Calculated properties

CO on the bare RuAl(110) surface (coverage 1.00 per nm², intact) was studied in rev-vdW-DF2 (remark: the same calculation in r2SCAN+rVV10 missed its lab check), where its E_ads (negative for stable adsorption) equals -2.26 eV. C on O's site next to C on O's site in beta-Ga2O3 (C2/m) (in its lowest form at each charge) was studied in r²SCAN (remark: not checked against measurements), where its ΔV_rel (q = +2, EF = EV) equals 8.3 Å³, its ΔV_rel (q = +2, EF = EC) equals 22.7 Å³, its strain derivative of the defect formation energy, dE_f/dε, for biaxial tension in the (001) plane, q = +2, EF at the VBM equals -53 meV/% and its formation energy strain slope, uniaxial tension ∥ [100], q = +2, EF − E_VBM = 0 equals 57 meV/%. Al migration by the interstitial mechanism in MoSi2 (I4/mmm) was studied in RPBE on r2SCAN geometries (remark: not checked against measurements), where its migration barrier within the (001) plane equals 0.91 eV and its upper limit on the migration energy for diffusion in all three dimensions equals 3.20 eV. The etch step (*Si)2GeF2 → the surface without it + GeF2(g) (GeF2 leaving; once the site has reacted with 1 F2) on Si0.5Ge0.5(100)-(2×1), with one F on each dimer atom (at a site where one Ge atom starts bonded to F at 1.72, F at 1.77, Si at 2.39, Si at 2.40 Å, 1.22 nm² cell) was studied in RPBE//r2SCAN+rVV10 (remark: r2SCAN+rVV10 missed its lab check on barriers; one random arrangement of the alloy), where its Ea equals 1.82 eV, its reverse barrier from an intermediate equals 1.47 eV and its max_(i<j) (Ej − Ei) along the reaction path, including desorption equals 1.82 eV. The reaction MoF6 → MoF6* (between the inhibitors) at a full inhibitor layer of aniline (bound by aniline → C6H6N* + ½ H2; 4.5 per nm²) on clean TiN(100) (1.78 nm² cell, gas at 10 Pa) was studied in transition-state theory on optB88-vdW//r2SCAN+rVV10 (remark: not checked against measurements; from a constrained structure, not a true saddle; the adsorbed precursor is ionized, so this holds only at about one per cell; the top may be a constrained point on the way into the layer; with estimated vibrations), where its lg(r_net / s⁻¹) per site, competing pathways excluded, T = 250 °C equals -4.6, its lg(r_net / s⁻¹) per site, competing pathways excluded, T = 400 °C equals -3.4 and its lg(r_net / s⁻¹) per site, competing pathways excluded, T = 550 °C equals -3.3. Within B3LYP-D4/C-PCM, the aqueous cleavage of the Si-N bond of Si(NH2)2F-NHSiH3 (a cluster model of silicon nitride) by HF (3 further explicit waters, etchant at 1 mol/L, associative path) (remark: this method missed its lab check; probably overstates the barrier, as another protonated group would leave first; another path, with a much lower barrier, may be taken instead; ωB97M-V's Si-N barriers are far below those from measured etch rates) is found to have a free energy rise between the two structures that determine the ωB97M-V barrier (25 °C) of 58.5 kJ mol⁻¹. Within LAK on r2SCAN geometries, a Ga atom (bonded to 4 O; to 5 O without the defect; 2.27 Å from the defect) at an O vacancy (charge 0; the missing O was bonded to 1 In and 3 Ga; nearest metals In at 1.8 Å, Ga at 1.9 Å, Ga at 2.3 Å, Ga at 2.3 Å and Ga at 3.2 Å) in In-Ga-O in the amorphous phase (In:Ga at. ratio 1:2) (remark: such values missed their lab check; a learned potential made the glass) is found to have a ⁷¹Ga quadrupole coupling constant (C_Q) of -18.0 MHz. the gas-phase dissociative electron attachment e⁻ + BMe2(OiPr) → BMe2⁻ + OiPr was studied in ωB97M-V//ωB97X-D3(BJ) (remark: not checked against measurements), where its thermochemical threshold at 0 K equals 5.88 eV.